Calculated properties

SOGGA predicts that a (001)-oriented film of Mo1 V1 (approximately 12 Å thick, {100} in cubic notation) has a work function of 4.06 eV.
optB88-vdW predicts that a (010) slab of Ba3 Ge4 (Immm) (7.5-Å-thick slab) has a work function of 3.40 eV.
r²SCAN+SOC gives a (101) slab of tungsten digermanide (I4/mmm) (15.3-Å-thick slab) a work function of 4.94 eV.
rev-vdW-DF2 gives a (110) slab of Al4 Mg1 Pd5 (P4/mmm) (4.3-Å-thick slab) a work function of 4.54 eV.